## alpha-quartz silica in P3_221, No. 154, Cu_i–C_Si, charge +1, C2 symmetry, local vibrational mode: the 4th highest of 4, in a phonon gap
r²SCAN results
remark: the structure may be metastable in r2SCAN
fractional contribution of the defect's carbon atom to the kinetic energy of the mode: 0.52
fraction of the mode's kinetic energy on an O atom 1.36 Å from the defect's C (larger fraction of 2 such atoms): 0.12
fractional contribution to the mode's kinetic energy from the smaller contributor of 2 oxygen atoms 1.36 Å from the defect's carbon: 0.12
modal KE fraction (O neighbour, 1.44 Å from defect C): 0.03
modal KE fraction (O neighbour, 1.43 Å from defect C): 0.03
polar angle θ of the displacement relative to c (defect C): 47 deg

## monoclinic HfO2 in P21/c, Nb on Hf's site next to interstitial H, charge +1, C1 symmetry, local vibrational mode: the 2nd highest of 2, a bend or wag of H across its bond to O
r²SCAN results
fractional contribution of the defect's hydrogen atom to the kinetic energy of the mode: 0.91
modal KE fraction (O neighbour, 0.98 Å from defect H): 0.05

## beta-silicon nitride in P6_3/m, No. 176, C_Si–C_N, charge -3, C1 symmetry, local vibrational mode: the 2nd highest of 2 found about its light atoms, in a phonon gap
r²SCAN results
remark: further local modes may be missing; may lie within the host's longitudinal optical band
modal KE fraction on the other defect C: 0.25
squared amplitude of the normalized mass-weighted eigenvector on a N atom close to the defect: 0.12
kinetic energy distribution (KED) fraction for one of the two C atoms in the defect: 0.11
fraction of the mode's kinetic energy on a Si atom 1.82 Å from the defect's C atom: 0.11
modal KE fraction (N neighbour, 1.46 Å from defect C): 0.09
squared amplitude of the normalized mass-weighted eigenvector on a Si atom close to the defect: 0.07

## diamond cubic Si in Fd-3m, C on Si's site next to Ga on Si's site, charge -1, C3v symmetry, local vibrational mode: the 2nd highest of 2
r²SCAN results
fractional contribution of the defect's carbon atom to the kinetic energy of the mode: 0.71
fraction of the mode's kinetic energy on a Si atom 1.97 Å from the defect's C atom (largest fraction among 3 such atoms): 0.06
kinetic energy fraction of the mode localized on the 2nd largest contributor of the 3 Si neighbors at 1.97 Å from the defect C: 0.06
fraction of the mode's kinetic energy on a Si atom 1.97 Å from the defect's C atom (3rd largest fraction among 3 such atoms): 0.06
displacement angle θ relative to ⟨111⟩ (defect C): 1 deg

## 4H-silicon carbide, N_i–H_i, 4H polytype, charge +1, Cs symmetry, local vibrational mode: the highest of 5, mainly a stretch of C-H
r²SCAN results
fractional contribution of the defect's hydrogen atom to the kinetic energy of the mode: 0.93
fraction of the mode's kinetic energy on a C atom 1.09 Å from the defect's H atom: 0.07
polar angle θ of the displacement relative to c (defect H): 42 deg

## wurtzite gallium nitride, H_i–Be_Ga, charge 0, C3v symmetry, local vibrational mode: the 2nd highest of 5, shared by the defect's H and Be, 2-fold degenerate
r²SCAN results
fractional contribution of the defect's hydrogen atom to the kinetic energy of the mode: 0.33
fractional contribution of the defect's beryllium atom to the kinetic energy of the mode: 0.30
modal KE fraction (N neighbour, 1.01 Å from defect H): 0.11
fraction of the mode's kinetic energy on an N atom 1.70 Å from the defect's Be (larger fraction of 2 such atoms): 0.05
fractional contribution to the mode's kinetic energy from the smaller contributor of 2 nitrogen atoms 1.70 Å from the defect's beryllium: 0.05
modal KE fraction (N neighbour, 1.71 Å from defect Be): 0.04